Calculated properties

## Hf(N(CH3)2)3(NH3)* ⟶ Hf(N(CH3)2)3* + NH3* at the Hf/N-terminated HfN(100) surface
r2SCAN+rVV10//rev-vdW-DF2 results
remark: this method puts whole depositions too far uphill
reaction energy relative to isolated adsorbed species, without coadsorbate interactions: -0.58 eV

## β-Ga2O3 in C2/m, Cd on Ga's site, octahedral Ga site, charge -1, no free-carrier scattering, 1e20 defects/cm³
HSE06 (partly with r2SCAN force constants) + T-matrix and Boltzmann transport results
remark: the same calculation in r2SCAN missed its lab check on dopants that give free carriers; the defect's scattering is probably a little low; the longest shear waves are probably too slow
mean inverse phonon lifetime at 1 THz from defect-induced force-constant changes alone: 0.16 ns⁻¹